Calculated properties

MoSe2, 2D sheet
functional: MS2
CBM depth below vacuum: 4.0 eV

NbReS4, 2D sheet, +4.8% biaxial strain in its plane
functional: GGA-PBEsol
CBM depth below vacuum: 5.1 eV